Simulation summary

Calculations on the point defect Cu<sub>i</sub><sup>0</sup> in rhabdophane-type LaPO<sub>4</sub> (36-atom cell, from the pure elements) with MACE-MPA-0+D3(BJ) (machine-learned potential) (remark: doubtful) yield an E<sub>f</sub> of 2.67 eV. Calculations on a CrAl(110) slab (space group Imma) (6.1 Å film) with PBEsol+SOC (remark: doubtful) yield a total magnetic moment per atom of 0.38 μ_B/atom.